First-principles data

Crystal & Case & Method & Remark & Rise in potential energy 14.46 fs into the simulation [eV] & Rise in potential energy 27.07 fs into the simulation [eV] & Rise in potential energy 44.39 fs into the simulation [eV] & Rise in potential energy 65.39 fs into the simulation [eV] & Rise in potential energy 86.39 fs into the simulation [eV] & Rise in potential energy 112.9 fs into the simulation [eV] \\
\hline
reconstructed clean m-HfO$_{2}$(001) surface, subsequently with O exchanged for 2 Cl (2.8 per nm²) & recoil ejection of HfCl from the surface, single trajectory, E$_{recoil}$ = 17.78 eV, HfCl with its bridging ligands kicked collectively along the outward normal, 4 Hf–O + 1 Hf–Cl + 1 Cl–Hf bonds to the surface, Hf depth 3.39 Å below the top atom, cell area 1.06 nm², 0 K & r2SCAN molecular dynamics & may be off, as the trajectory didn't conserve energy well & 2.31 & 4.79 & 6.73 & 8.85 & 10.36 & 10.61 \\